First-principles data

Compound & Symmetry & Theory & Mean net atomic charge of K from Bader analysis [e] & Mean net atomic charge of Cd from Bader analysis [e] & Mean net atomic charge of Zn from Bader analysis [e] & Mean net atomic charge of Cl from Bader analysis [e] \\
\hline
K2CdZnCl6 & R-3 & r2SCAN+rVV10 & 0.88 & 1.23 & 1.25 & -0.71 \\